At the r2SCAN+D3(BJ) level, BiAs3S6 (P2_1/m) shows an average distance between As and its 3 nearest neighbours of 2.402 Å.
At the DFT-r2SCAN level, InB4PSbAs3 (P1) shows an average distance between As and its 3 nearest neighbours of 2.131 Å.
At the DFT-r2SCAN level, ordered SrPdSb0.75As0.25 (Imm2) shows an average distance between As and its 3 nearest neighbours of 2.509 Å.
According to r2SCAN+D3(BJ), SbAsP2 (Cm) has an average distance between As and its 3 nearest neighbours of 2.375 Å and an average distance between Sb and its 3 nearest neighbours of 2.566 Å.
At the DFT-PBEsol level, ordered CaAuAs0.75P0.25 (Cm) shows an average distance between As and its 3 nearest neighbours of 2.535 Å and an average distance between P and its 3 nearest neighbours of 2.453 Å.
At the r2SCAN+rVV10 level, SnAs (C2/m) shows an average distance between As and its 3 nearest neighbours of 2.653 Å.
At the DFT-r2SCAN level, Ba2Ca2Au4As3P (Cm) shows an average distance between As and its 3 nearest neighbours of 2.600 Å and an average distance between P and its 3 nearest neighbours of 2.507 Å.